Simulation summary

compound  space group  case  theory  remark  result
As1 C2 Ga1 V4  P-6m2, #187  -  HSE06  -  D(E) averaged from about 0.2 eV below to about 0.2 eV above E_F 0.392 states/eV per atom
S1 Se3 Sn1 Zn3  Pmm2, #25  -  PBEsol  doubtful  ⟨ε_∞⟩ 8.825; mean long-wavelength refractive index 2.971
S1 Sc2  P-3m1, #164  uniaxially strained by +3.6% along [1-100], zero transverse strain  SCAN  -  computed bandgap energy 0.00 eV
Ca2 F6 Sr1  P-31m, #162  -  LDA  -  modulus of rigidity (Hill average) 23.80 GPa; Hill-averaged Young's modulus 63.11 GPa; elastic tensor component C11 117.0 GPa; elastic tensor component C12 63.42 GPa; elastic tensor component C13 53.71 GPa